First-principles data

pristine (111) facet of Cu, ordered monolayer of the phosphonic acid C12H27O3P (R-PO(OH)2 → RPO3H* + ½ H2, R = dodecyl), 4.55 × 10¹⁴ molecules/cm², 1 per cell
functional: optB88-vdW on rev-vdW-DF2 geometries
remark: not checked against measurements
reaction energy per molecule (from the uncoated surface and the gas, negative if favourable): -2.80 eV

pristine (0001) facet of Co, ordered monolayer of the sulfonic acid C8H18O3S (R-SO3H → RSO3* + ½ H2, R = octyl), 3.81 × 10¹⁴ molecules/cm², 1 per cell
functional: BEEF-vdW on rev-vdW-DF2 geometries
remark: not checked against measurements
reaction energy per molecule (from the uncoated surface and the gas, negative if favourable): -1.27 eV
work function of the uncoated surface: 5.14 eV

pristine (110) facet of W, ordered monolayer of the carboxylic acid C12H24O2 (R-COOH → RCOO* + ½ H2, R = undecyl), 3.54 × 10¹⁴ molecules/cm², 1 per cell
functional: optB88-vdW on rev-vdW-DF2 geometries
remark: not checked against measurements; a carboxylate has bent over, and binds through its carbon too
reaction energy per molecule (from the uncoated surface and the gas, negative if favourable): -3.51 eV

pristine (110) facet of Ta, ordered monolayer of the thiol C8H18S (R-SH → RS* + ½ H2, R = octyl), 4.35 × 10¹⁴ molecules/cm², 1 per cell
functional: optB88-vdW on rev-vdW-DF2 geometries
remark: not checked against measurements
reaction energy per molecule (from the uncoated surface and the gas, negative if favourable): -3.53 eV

pristine (0001) face of the α polymorph of Al2O3, ordered monolayer of the carboxylic acid C19H38O2 (R-COOH → RCOO* + H*, R = octadecyl, H* on a surface anion), 2.56 × 10¹⁴ molecules/cm², 1 per cell
functional: rev-vdW-DF2
remark: not checked against measurements; a surface atom has sunk, which raises the work function, and another form may be as low
reaction energy per molecule (from the uncoated surface and the gas, negative if favourable): -3.45 eV
reaction energy per area (from the uncoated surface and the gas, negative if favourable): -8.8 eV/nm²

bare monoclinic HfO2(001) substrate, ordered monolayer of the thiol C12H23F3S (R-SH → RS* + H*, R = 12,12,12-trifluorododecyl, H* on a surface anion), 3.79 × 10¹⁴ molecules/cm², 1 per cell
functional: BEEF-vdW on rev-vdW-DF2 geometries
remark: not checked against measurements
reaction energy per molecule (from the uncoated surface and the gas, negative if favourable): -1.54 eV

pristine (110) facet of Mo, ordered monolayer of the thiol C4H10S (R-SH → RS* + ½ H2, R = butyl), 4.77 × 10¹⁴ molecules/cm², 1 per cell
functional: rev-vdW-DF2
remark: not checked against measurements
reaction energy per molecule (from the uncoated surface and the gas, negative if favourable): -2.67 eV
reaction energy per area (from the uncoated surface and the gas, negative if favourable): -12.7 eV/nm²
work function of the uncoated surface: 4.85 eV

H-passivated Si(111) surface with one H per top-layer Si, ordered monolayer of the alkyne C12H5F17 (Si-H* + R-C≡CH → Si-CH=CHR*, R = 1H,1H,2H,2H-perfluorodecyl), 2.23 × 10¹⁴ molecules/cm², 2 per cell
functional: r2SCAN+rVV10 on rev-vdW-DF2 geometries
remark: not checked against measurements
reaction energy per molecule (from the uncoated surface and the gas, negative if favourable): -2.82 eV

bare (100)-oriented TiN surface, ordered monolayer of the phosphonic acid C18H39O3P (R-PO(OH)2 → RPO3* + H2, R = octadecyl), 3.2 × 10¹⁴ molecules/cm², 2 per cell
functional: BEEF-vdW on rev-vdW-DF2 geometries
remark: not checked against measurements
reaction energy per molecule (from the uncoated surface and the gas, negative if favourable): -3.98 eV
work function of the uncoated surface: 3.15 eV

pristine (0001) facet of Ru, ordered monolayer of the thiol C6H6S (R-SH → RS* + ½ H2, R = phenyl), 3.97 × 10¹⁴ molecules/cm², 2 per cell
functional: rev-vdW-DF2
remark: not checked against measurements
reaction energy per molecule (from the uncoated surface and the gas, negative if favourable): -2.45 eV
reaction energy per area (from the uncoated surface and the gas, negative if favourable): -9.7 eV/nm²
work function of the uncoated surface: 5.36 eV

bare monoclinic WO3(001) substrate, ordered monolayer of the phosphonic acid C6H7O3P (R-PO(OH)2 → RPO3H* + H*, R = phenyl, H* on a surface anion), 3.69 × 10¹⁴ molecules/cm², 2 per cell
functional: rev-vdW-DF2
remark: not checked against measurements; protons moved, so the layer isn't quite the equation's product
reaction energy per molecule (from the uncoated surface and the gas, negative if favourable): -2.20 eV
reaction energy per area (from the uncoated surface and the gas, negative if favourable): -8.1 eV/nm²

bare (111)-oriented Cu2O surface, ordered monolayer of the thiol C7H8S (R-SH → RS* + H*, R = benzyl, H* on a surface anion), 3.23 × 10¹⁴ molecules/cm², 1 per cell
functional: optB88-vdW on rev-vdW-DF2 geometries
remark: not checked against measurements; a non-stoichiometric surface may be more stable; includes a rearrangement of the surface
reaction energy per molecule (from the uncoated surface and the gas, negative if favourable): -2.28 eV